Computed values

When an O atom (of a hydroxyl; neighbours Ga at 1.90 Å (which has 5 O), Ga at 2.00 Å (6 O); H at 0.963 Å; 0.96 Å from the defect) at interstitial H (charge -1; as a hydroxyl; nearest metals Ga at 2.4 Å, Ga at 2.4 Å, Ga at 2.5 Å, In at 2.7 Å and In at 2.9 Å) in amorphous In-Ga-Zn oxide (In:Ga:Zn = 1:4:1) is calculated with HSE06 on r2SCAN geometries (remark: such values missed their lab check; a learned potential made the glass; metals trap two of the electrons, and in HSE06 such forms are almost never as stable as charge +1; includes a lasting rearrangement of the glass; the sign means little, as η is near 1), the quadrupole coupling C_Q of ¹⁷O is 7.70 MHz and the field-gradient asymmetry η is 0.79.

When gaseous CrMe2 (name: dimethylchromium) is calculated with ωB97X-D3(BJ), the zero-point energy is 1.861 eV.

When a P substitutional on Si in sinoite (N2OSi2) (charge state -1) is calculated with DFT (r2SCAN), the Bader charge of O (one atom 4.4 Å from the defect's centre) is -1.65 e, the Bader charge of N (one atom 5.0 Å from the defect's centre) is -2.31 e and the Bader charge of N (one atom 5.1 Å from the defect's centre) is -2.31 e.

When Pd2Si2Y (space group I4/mmm) ((100)-oriented single crystal, current direction [010], completely diffuse boundary scattering at the surfaces) is calculated with r2SCAN + a Boltzmann size-effect model (remark: not checked against measurements; its bulk resistivity comes from a calculation that missed its lab check), the square-wire resistivity at 295 K (5 nm wide) is 55.6 μΩ cm, the square-wire resistivity at 295 K (10 nm wide) is 37.7 μΩ cm and the square-wire resistivity at 295 K (20 nm wide) is 28.8 μΩ cm.

We ran DFT (r2SCAN) on an O atom (bonded to 1 In, 1 Ga and 1 Zn; 3.36 Å from the defect) at an O vacancy (charge 0; the missing O was bonded to 2 In and 1 Ga; nearest metals Ga at 1.5 Å, In at 1.8 Å, In at 2.4 Å, Zn at 3.2 Å and Zn at 3.2 Å) in amorphous InGaZnO4 cooled from the melt at 3 K/ps (remark: such values missed their lab check; a learned potential made the glass) and found that its quadrupole coupling C_Q of ¹⁷O is 5.15 MHz and its field-gradient asymmetry η is 0.59.

When the reaction Rh(C2H4)2(acac)* + O* → Rh(CH3C(O)CHC(CH2)O)(C2H4)2* + OH* on Rh(111) (acac: acetylacetonate) is calculated with rev-vdW-DF2, the C-H distance in the transition state (breaking bond) is 1.44 Å, the H-O distance in the transition state (forming bond) is 1.18 Å, the magnitude of the transition state's imaginary frequency (rigid slab) is 1151 cm-1, the net Bader charge on the adsorbate in the transition state is -0.90 e and the zero-point correction to the forward barrier is -0.14 eV.

When the dissociation of NbF3Cl2 into NbF3Cl and Cl in the gas phase is calculated with r2SCAN-D4//ωB97X-D3(BJ) (remark: not checked against measurements), the bond dissociation energy at 0 K is 3.71 eV.

We ran PW6B95-D3(BJ)//ωB97X-D3(BJ) on an intermediate of the gas-phase ligand exchange Co(acac)2 + AlH3 → CoH(acac) + AlH2(acac) (quartet, with both the old and the new bonds; acac: acetylacetonate) (remark: not checked against measurements) and found that its enthalpy at 298 K relative to the separated reactants is -136.0 kJ/mol.

We ran DFT (r2SCAN) on interfacial Ti at coincident Cu(111)/Ru(0001) (substituting on the most compressed Cu site, one solute atom per 0.72 nm², matched at 13:12 surface cells, rotated by 16.1°, Ru strained by -2.7% and -2.7%) (remark: not checked against measurements; an idealized interface, with no sites tried inside the Ru) and found that its segregation energy from a substitutional site in bulk Cu (negative if bound) is -0.09 eV.

We ran non-spin-polarized r2SCAN+rVV10//rev-vdW-DF2 in VASP on the reaction Ru(dmpd)* → Ru(CH3C(CH)CHC(CH2)CH3)* + H* on Ru(10-15) (dmpd: 2,4-dimethylpentadienyl) (remark: the same calculation in rev-vdW-DF2 missed its lab check; these minima needn't be the lowest) and found that its forward barrier from the local minimum just before the transition state is 0.306 eV and its reverse barrier from the local minimum just after the transition state is 0.690 eV.

We ran r2SCAN+rVV10 on an inhibitor layer of phenylphosphonic acid (bound by PhPO3H2 + OH* → PC6H6O3* + H2O) on a-SiO2 slab with 4.1 surface OH per nm² (supercell area 1.45 nm², surface density 0.7 molecules per nm²) (remark: one patch of a glass that a learned potential made; the slab has a lower form) and found that its fraction of the surface covered by the molecules' van der Waals spheres is 0.25, its diameter of the widest opening is 9.1 Å and its mean height of the molecules' top atoms above the surface is 4.9 Å.

We ran r2SCAN+rVV10 on initially bare W(110), after adsorbing 4.7 H per nm² (0.85 nm² cell) (remark: from a provisional projection) and found that its mean ICOHP of the intact back bonds to W before the modification (surface W bonded to 1 H of the added atoms) is -2.60 eV and its mean ICOHP of the intact back bonds to W after the modification (surface W bonded to 1 H of the added atoms) is -2.52 eV.

We ran RPBE on the CsCl-type RuAl Σ3 (44-5)/(-2-27)[1-10] asymmetric tilt grain boundary (remark: not checked against measurements) and found that its grain boundary energy is 0.831 J/m².

When the gas-phase dissociation IrCp(CO)(NCMe) → IrCp(CO) + MeCN (NCMe: acetonitrile) is calculated with r2SCAN-D4//ωB97X-D3(BJ) (remark: not checked against measurements; a ground state's spin is unsure), the bond dissociation energy at 0 K is 1.69 eV.

We ran HSE06-D3(BJ)//r2SCAN+rVV10 with a CCSD(T) cluster correction on the etch step (*Si)SiHF2 + HCl(g) → *SiH + SiHClF2(g) (HCl breaking the last Si-Si back bond) on hydrogen-terminated silicon (111) with one Si-H bond per top-layer atom (A_cell = 1.15 nm²) (remark: not checked against measurements) and found that its adsorption energy before reaction (negative if bound) is -0.20 eV, its reaction energy (from the separated reactants to the separated products) is -0.82 eV, its reaction energy (from the separated reactants to the adsorbed products, before desorption) is -1.03 eV and its desorption energy of the gaseous product is 0.21 eV.

We ran r2SCAN+rVV10 on the reaction O-H* + MoCp2H2 → O-MoH2(C5H5)* + CpH (MoCp2H2 = bis(cyclopentadienyl)dihydridomolybdenum) on β-Si3N4(0001) with surface group densities of 6.0 nm⁻² (OH) and 6.0 nm⁻² (NH) (in-plane cell area 1.50 nm²) (remark: not checked against measurements; the slab has a lower form) and found that its reaction energy (from the separated reactants to the adsorbed products) is -0.06 eV, its reaction energy (from the separated reactants to the separated products) is 1.13 eV and its desorption energy of the gaseous product is 1.19 eV.

When a short-circuited capacitor of tetragonal P4mm BaTiO3(001) with Ir-terminated IrAl(001) electrodes (16 cation planes thick, ending in TiO2 below and BaO above, CsCl-type IrAl strained to fit the film, abrupt single-domain model, polarized away from the top interface) is calculated with r2SCAN+rVV10 (remark: not checked against measurements; the electrode is strained by up to 6.2%; carriers spilled into the film in r2SCAN+rVV10, so barriers and fields reflect a pinned band edge, not the interface), the out-of-plane polarization in the film's middle as a share of the bulk's is 97 %.

When the oxidative attack of HO2⁻ on the Si–Si bond of the Si(SiH3)(OH)F–SiH3 cluster model of Si in water (3 additional explicit water molecules, 1 M etchant, stepwise oxidation) is calculated with DLPNO-CCSD(T)/CBS//B3LYP-D4 plus ωB97M-V/SMD solvation (remark: this method missed its lab check), the Gibbs energy of the reactant complex relative to the separated reactants (25 °C) is -25.5 kJ/mol, the Gibbs energy of the first transition state relative to the separated reactants (Si-O forms and 2 H transfers, 25 °C) is 25.7 kJ/mol, the Gibbs energy of the intermediate relative to the separated reactants (adduct, 25 °C) is -27.8 kJ/mol, the Gibbs energy of the second transition state relative to the separated reactants (Si-O forms, Si-Si breaks and O-O breaks, 25 °C) is -16.6 kJ/mol and the Gibbs energy of the product complex relative to the separated reactants (25 °C) is -578.0 kJ/mol.

When the gas-phase dissociative ionization e⁻ + nBuOH → nPr⁺ (rearranged) + CH2OH + 2 e⁻ (parent molecule: 1-butanol) is calculated with B2GP-PLYP-D3(BJ)//ωB97X-D3(BJ) (remark: this method's mean absolute error is over its lab check's limit), the thermochemical threshold energy at 0 K is 10.71 eV.

When slip by [001] on (010) in NiGe (space group Pnma) (between atomic planes 1.72 Å apart, axes b < a < c) is calculated with PBEsol on r2SCAN geometries (remark: not checked against measurements), the unstable stacking fault energy (relaxed only along the normal) is 1729 mJ/m².

We ran rev-vdW-DF2//r2SCAN+rVV10 on the etch reaction CuCl2(s) + 2 PMe3(g) → CuCl2(PMe3)2(g) of bulk CuCl2 (space group C2/m) (remark: only r2SCAN+rVV10 has a lab check's verdict) and found that its overall reaction energy per atom removed is -1.11 eV.

We ran rev-vdW-DF2 on CH2N adsorbed on Si-terminated Mo5Si3(110) and found that its net Bader charge on the adsorbate is -1.23 e, its work function change on adsorption (one adsorbate per 1.01 nm²) is -0.26 eV and its highest harmonic wavenumber of the adsorbate is 3071 cm-1.

When randomly placed Al vacancies in AlIr (space group Pm-3m) (6% of Al sites, equivalent to 2.8 per 100 total lattice sites) is calculated with DFT (PBEsol), the typical distance from Al to the nearest Al is 2.95 Å, the typical distance from Al to the nearest Ir is 2.55 Å and the typical distance from Ir to the nearest Ir is 2.96 Å.

We ran r2SCAN+rVV10 on a full inhibitor layer of (dimethylamino)trimethylsilane (bound by SiMe3(NMe2) + H* → SiC3H9* + C2H7N) on amorphous MoO3 with 4.1 OH per nm² (a model of molybdenum's native oxide) (1.46 nm² cell, 2.7 molecules per nm²) (remark: one patch of a glass that a learned potential made) and found that its mean length of the Si-O bonds to the surface is 1.69 Å, its mean Bader charge of a molecule's largest adsorbed fragment is 0.90 e and its change in the cell's dipole moment from the uninhibited surface (positive if its positive end points outward) is 1.21 e Å.

When the gas-phase dissociative ionization e⁻ + AsPhCl2 → AsPhCl⁺ + Cl + 2 e⁻ is calculated with PBE0-D3(BJ)//ωB97X-D3(BJ) (remark: not checked against measurements), the thermochemical threshold energy at 0 K is 10.70 eV.

When O migration toward the Al/Sc-terminated (111) face of Al3Sc from just beneath it (most weakly bound atom of a 10.3 atoms/nm² O adlayer (9 per cell), the rest remaining adsorbed, from its most stable site at a depth of 2.15–4.3 Å to its most stable subsurface site within 2.15 Å of the surface) is calculated with rev-vdW-DF2 + harmonic transition-state theory (remark: not checked against measurements; the layer reconstructs the surface, and other reconstructions may be lower; a lower minimum on the inner side makes the barrier from there higher), the log10 of the rate constant in s⁻¹ (200 °C) is 9.6, the log10 of the rate constant in s⁻¹ (300 °C) is 10.2 and the log10 of the rate constant in s⁻¹ (400 °C) is 10.7.

When the gas-phase DEA reaction POCl3 + e⁻ → PCl3 + O⁻ is calculated with PBE0-D3(BJ)//ωB97X-D3(BJ) (remark: not checked against measurements), the thermochemical threshold energy at 0 K is 3.78 eV.

We ran transition-state theory on r2SCAN+rVV10 on the reaction [C5H6O2]H* + Hf(NMe2)4 → [C5H6O2]Hf(NMe2)3* + HNMe2 (Hf(NMe2)4 = tetrakis(dimethylamido)hafnium) at a full inhibitor layer of acetylacetone (enol) (bound by Hacac → C5H7O2* + ½ H2; 2.4 per nm²) on Pt(111) (clean surface) (cell footprint 1.67 nm², gas pressure set to 10 Pa) (remark: not checked against measurements; with estimated vibrations) and found that its log10 of the rate constant of desorption of the gaseous product in s⁻¹ (250 °C) is 10.0 and its log10 of the reaction probability per collision (250 °C) is -2.5.

When an adlayer of CH on Ir(211) (1.09 nm² cell) is calculated with RPBE//rev-vdW-DF2, the mean formation energy per adsorbate (12.8 per nm², against CH4(g) and H2(g)) is 1.45 eV, the mean formation energy per adsorbate (14.6 per nm², against CH4(g) and H2(g)) is 1.69 eV and the mean formation energy per adsorbate (16.4 per nm², against CH4(g) and H2(g)) is 1.85 eV.

When a Cl atom (bonded to 3 Mo of the surface) of the adsorbed product of the step MoCl5 → MoCl4* + Cl* on bare Mo(110) slab (adsorbed at a surface density of 0.89 × 10¹⁴ per cm²) is calculated with PBEsol ΔSCF on r2SCAN+rVV10 geometries (remark: not checked against measurements; the product may have lower forms), the core-level Cl 2p3/2 binding-energy shift (relative to Cl bonded to H in gaseous HCl, after adding the adsorbate-free surface's work function) is -3.24 eV.

We ran harmonic transition-state theory on r2SCAN+rVV10//rev-vdW-DF2 on NHNH(ads) → NHN(ads) + H(ads) on HfN(100) with mixed Hf/N termination (remark: the same calculation in rev-vdW-DF2 missed its lab check on barriers; the program warned about an electronic state) and found that its log10 of the forward rate constant in s⁻¹ (200 °C) is 0.3, its log10 of the forward rate constant in s⁻¹ (300 °C) is 2.5, its log10 of the forward rate constant in s⁻¹ (400 °C) is 4.1, its log10 of the backward rate constant in s⁻¹ (300 °C, per site at unit coverages) is 2.8 and its log10 of the reaction probability per collision from the gas (300 °C) is 0.0.

When the reaction CH3O3S* + H2O → MeSO3H + OH* at a full inhibitor layer of methanesulfonic acid (bound by MeSO3H → CH3SO3* + ½ H2; 5.4 per nm²) on Cu(111) (clean surface) (cell footprint 1.48 nm², gas pressure set to 10 Pa) is calculated with transition-state theory on optB88-vdW//r2SCAN+rVV10 (remark: r2SCAN+rVV10 missed its lab check on layers' densities and losses; other bonds change too), the log10 of the reverse rate constant in s⁻¹ (250 °C) is 8.7, the Arrhenius activation energy of desorption of the gaseous product (250 °C) is 1.06 eV, the log10 of the rate constant of desorption of the gaseous product in s⁻¹ (250 °C) is 7.6 and the log10 of the reaction probability per collision (250 °C) is -7.3.